Simulation summary

At the r²SCAN level, a (110)-oriented surface of TaCu5 (P4/mmm) (7.7 Å thick) shows a surface energy of 1.98 J/m².

According to GGA-PBEsol, a (001)-oriented surface of Ta2WMo6 (C2/m) (9.8 Å thick) has a surface energy of 3.46 J/m².